With r²SCAN, we obtain for Fe$_8$Co$_2$Ga in C2/m, #12 a n(Ga 4p) per atom summed over filled states of 2.8 and a mean energy of the filled gallium 4p states measured from the Fermi level of -4.05 eV.
Calculations on RbCdScCl$_6$ in P$\bar{3}$1c, #163 with r²SCAN+rVV10 yield a Cl quadrupolar coupling constant C$_Q$ (absolute value) of 11.7 MHz and a position of the highest-frequency peak in the chlorine NQR spectrum of 6.11 MHz.
Calculations on the 155Gd Mössbauer resonance in GdPt$_2$Si$_2$ in P4/nmm, #129 with r²SCAN yield a Gd Mössbauer isomer shift with respect to a source in SmPd$_3$ of 0.64 mm/s, a quadrupole coupling eQV_zz at the Gd site of 2.12 mm/s, a principal component of the electric field gradient at the gadolinium site of 4.82 ×10²¹ V/m² and an asymmetry parameter of the electric field gradient at Gd of 0.02.
Calculations on Na3CaIn3Cl8 in R-3m with r²SCAN+rVV10 yield a hull distance of 51 meV atom⁻¹, a cohesion energy of 3.38 eV per atom and a volumetric mass density of 2.96 g/cm3.
With r²SCAN+U, we obtain for KMnPuBr6 in P-31c a magnetic moment per atom of 0.00 μ_B/atom.
With r²SCAN, we obtain for Fe$_4$Rh$_5$In in P4/mmm, #123 a ρλ figure of merit along the worst transport axis of 460 ×10⁻¹⁶ Ω m².
Calculations on Rb$_2$Nb$_3$O$_5$Cl$_7$ in C2/c, #15 with r²SCAN yield a hull distance of 0.0 meV atom⁻¹, a cohesion energy of 4.92 eV per atom and a volumetric mass density of 3.28 g/cm3.
Calculations on V$_3$FeN in Cmcm, #63 with r²SCAN yield a N(E$_F$) of 0.75 per eV per atom.
Calculations on CeTeCl in Pnma, #62 with r²SCAN+rVV10 yield a spacing between the uppermost valence band and the next one of like spin of 0.00 eV.
Calculations on LaHCl2 in R3m with r²SCAN+rVV10 shifted to the HSE06 gap yield a long-wavelength index of refraction of 1.92, a high-frequency dielectric constant of 3.68, a refractive index at 589 nm of 1.96, a long-wavelength birefringence of 0.127, a birefringence at 589 nm of 0.141 and an Abbe value of 31.
Calculations on Bi$_{25}$MnO$_{40}$ in C2, #5 with r²SCAN+U yield a calculated band gap E$_g$ of 2.16 eV.
Calculations on Sr3Ca2Mg in Cmmm with r²SCAN yield a width of the hyperbolic frequency range of 0.00 eV and an interband ε$_2$ averaged over 800–2500 nm of 26.
Calculations on Na2CeCu2Te4 in C2/m with r²SCAN+rVV10 yield an elastic stiffness constant C$_{11}$ of 48.8 GPa, an elastic stiffness constant C$_{12}$ of 24.8 GPa, an elastic stiffness constant C$_{13}$ of 11.7 GPa, an elastic stiffness constant C$_{22}$ of 67.7 GPa, an elastic stiffness constant C$_{23}$ of 23.5 GPa and an elastic stiffness constant C$_{33}$ of 45.2 GPa.
With r²SCAN, we obtain for SrNb2O6 in C2/m an incompressibility of 97 GPa.
Calculations on Sc$_8$FeCu$_2$ in C2/m, #12 with r²SCAN yield an elastic stiffness constant C$_{44}$ of 43.9 GPa, an elastic stiffness constant C$_{55}$ of 28.5 GPa, an elastic stiffness constant C$_{66}$ of 49.6 GPa, an elastic stiffness constant C$_{15}$ of 0.0 GPa, an elastic stiffness constant C$_{25}$ of 2.2 GPa and an elastic stiffness constant C$_{35}$ of -4.8 GPa.
With r²SCAN, we obtain for Rb$_2$U$_3$TcO$_{12}$ in R$\bar{3}$m, #166 a nearest-neighbour Tc–O distance of 1.98 Å, a nearest-neighbour U–O distance of 2.00 Å and a nearest-neighbour Rb–O distance of 3.37 Å.
With r²SCAN+U, we obtain for K$_2$NaPuF$_6$ in P2$_1$/c, #14 a nearest-neighbour Pu–F distance of 2.28 Å, a nearest-neighbour Na–F distance of 2.29 Å and a nearest-neighbour K–F distance of 2.64 Å.
Calculations on Ca$_2$AgAl$_7$ in P4mm, #99 with r²SCAN yield an unscreened Drude plasma frequency ħω_p of 4.19 eV, a lowest unscreened intraband plasma energy over electric-field directions of 1.30 eV, a position of the lowest plasmon resonance of 13.08 eV, a percentage of solar radiation absorbed by an opaque slab of 39 %, a daylight transmission at 10 nm thickness of 14 % and a width of the hyperbolic frequency range of 0.19 eV.
With r²SCAN, we obtain for LaNi$_2$RhGa$_4$ in R$\bar{3}$m, #166 a n(La 5d) per atom summed over filled states of 2.1, a mean energy of the filled lanthanum 5d states measured from the Fermi level of -2.00 eV, a n(La 4f) per atom summed over filled states of 0.2, a mean energy of the filled lanthanum 4f states measured from the Fermi level of -1.16 eV, a n(Ni 3d) per atom summed over filled states of 8.9 and a mean energy of the filled nickel 3d states measured from the Fermi level of -1.97 eV.
With r²SCAN+rVV10 shifted to the HSE06 gap, we obtain for TlHgI in P4/nmm a calculated absorption edge offset above E$_g$ of 1.55 eV, an absorption threshold for vertical transitions at α = 10 μm⁻¹ of 2.31 eV, a direct optical absorption coefficient α at λ = 589 nm of 3.3 per μm and an ideal solar cell efficiency η (thickness L = 0.5 μm, direct absorption) of 2.5 %.
Calculations on Ca$_5$Pt$_2$Sn in I4/mcm, #140 with r²SCAN (remark: metallic, and in good metals electrons carry most of the heat) yield a bulk-to-shear modulus ratio of 2.09, a longitudinal sound velocity of 3.64 km s⁻¹, a S-wave velocity V$_S$ of 1.97 km s⁻¹, an average elastic wave velocity v$_m$ of 2.20 km s⁻¹, a Θ$_D$ of 216 K and a minimum lattice thermal conductivity of 0.46 W/(m·K).
Calculations on the 99Ru Mössbauer resonance in WRu$_4$Ga$_3$ in R$\bar{3}$m, #166 with r²SCAN yield a ⟨δ⟩ relative to Ru metal of -0.47 mm/s.
With r²SCAN+rVV10, we obtain for CaLaN in P4/nmm, #129 a ρλ figure of merit along the worst transport axis of 111 ×10⁻¹⁶ Ω m² and a spin polarization P of the electric current of -32 %.
Calculations on BaCaZn in P4/nmm, #129 with r²SCAN+rVV10 yield an intensity reflection coefficient at 450 nm of 52 %, an intensity reflection coefficient at 550 nm of 66 %, an intensity reflection coefficient at 633 nm of 68 % and an intensity reflection coefficient at 650 nm of 68 %.
With r²SCAN+rVV10, we obtain for Ca2Sc2Sb2P in I4/mmm a N(E$_F$) of 0.60 per eV per atom.
With r²SCAN + spin-orbit coupling, we obtain for OsSbAs in Pmn21 a magnitude of the valence-band spin splitting of 0.00 meV and a conduction band spin-splitting energy of 61 meV.
Calculations on K$_4$Ni$_3$F$_{10}$ in I4/mmm, #139 with HSE yield a calculated minimum direct band gap of 6.25 eV.
Calculations on VW$_3$Mo$_6$ in P2$_1$/m, #11 with r²SCAN yield a V-3d N(E$_F$) per eV per V atom of 0.54, a W-5d N(E$_F$) per eV per W atom of 0.32 and a Mo-4d N(E$_F$) per eV per Mo atom of 0.45.
With r²SCAN, we obtain for CaRuSn$_2$ in Cmcm, #63 a mean net atomic charge of Ca from Bader analysis of 1.38 e, a mean net atomic charge of Ru from Bader analysis of -1.09 e and a mean net atomic charge of Sn from Bader analysis of -0.14 e.
With HSE, we obtain for double perovskite lead manganese tungstate in Pnma, #62 a calculated minimum direct band gap of 3.12 eV and a calculated band gap in the presence of spin-orbit coupling of 2.98 eV.
With r²SCAN, we obtain for Y$_2$Pt$_2$Ga in C2/c, #15 a n(Ga 4p) per atom summed over filled states of 2.5 and a mean energy of the filled gallium 4p states measured from the Fermi level of -2.93 eV.
With r²SCAN, we obtain for Ag3VCl2F6 in C2/m a m$_e$* of 17.00 m₀.